{"compound": "sodium trifluoromanganate", "space_group": "Pnma", "method": "r²SCAN+rVV10", "ΔEf [eV/atom]": -2.96}